Simulation summary

cubic Sr<sub>2</sub>Pb [Fm-3m] was studied in r²SCAN, where its shear modulus equals 17 GPa and its Young's modulus equals 41 GPa.
Within r²SCAN, orthorhombic AlP [Iba2] is found to have a shear modulus of 46 GPa and a Young's modulus of 117 GPa.
Within r²SCAN+U, 2H-CuAlO<sub>2</sub> [P6<sub>3</sub>/mmc] is found to have a shear modulus of 83 GPa and a Young's modulus of 218 GPa.
Within r²SCAN+rVV10, rhombohedral Zr(SeO<sub>3</sub>)<sub>2</sub> [R-3] is found to have a shear modulus of 17 GPa and a Young's modulus of 39 GPa.
monoclinic Au<sub>5</sub>Sn<sub>6</sub> [C2/m] was studied in r²SCAN, where its shear modulus equals 11 GPa and its Young's modulus equals 30 GPa.
trigonal Al<sub>2</sub>WSiON<sub>4</sub> [P3m1] was studied in r²SCAN, where its shear modulus equals 70 GPa and its Young's modulus equals 177 GPa.
Within r²SCAN+rVV10, trigonal Mo<sub>2</sub>AsTe<sub>4</sub> [P-3m1] is found to have a shear modulus of 28 GPa and a Young's modulus of 68 GPa.
Within r²SCAN+rVV10, cubic CsTl<sub>3</sub>Br<sub>4</sub> [Pm-3m] is found to have a shear modulus of 6 GPa and a Young's modulus of 17 GPa.
Within r²SCAN, rhombohedral TlPbO<sub>3</sub> [R-3] is found to have a shear modulus of 33 GPa and a Young's modulus of 89 GPa.
orthorhombic InAsS [Pnma] was studied in r²SCAN+rVV10, where its shear modulus equals 13 GPa and its Young's modulus equals 34 GPa.
rhombohedral MgB<sub>2</sub>N<sub>2</sub> [R-3m] was studied in r²SCAN, where its shear modulus equals 238 GPa and its Young's modulus equals 547 GPa.
Within r²SCAN, hexagonal NiP [P6<sub>3</sub>/mmc] is found to have a shear modulus of 72 GPa and a Young's modulus of 190 GPa.
HfGeTe [P4/nmm] was studied in r²SCAN+D4, where its shear modulus equals 38 GPa and its Young's modulus equals 89 GPa.
monoclinic Ca<sub>3</sub>YO<sub>4</sub> [C2/m] was studied in r²SCAN, where its shear modulus equals 86 GPa and its Young's modulus equals 211 GPa.
hexagonal CsPbAs [P6<sub>3</sub>mc] was studied in r²SCAN+rVV10, where its shear modulus equals 14 GPa and its Young's modulus equals 34 GPa.
Within r²SCAN, orthorhombic ScNbO<sub>4</sub> [P2<sub>1</sub>2<sub>1</sub>2] is found to have a shear modulus of 82 GPa and a Young's modulus of 215 GPa.